Task: estimate the r2SCAN+rVV10 result for the non-polar Pbcn phase of ZrO2 with 25% of the cations replaced by Sn (relaxed lattice parameters and positions (zero stress), one Zr24Sn8O64 SQS, no configurational averaging).
Answer: mean Bader net atomic charge on tin 2.61 e, mean Bader net atomic charge on zirconium 2.70 e and mean Bader net atomic charge on oxygen -1.34 e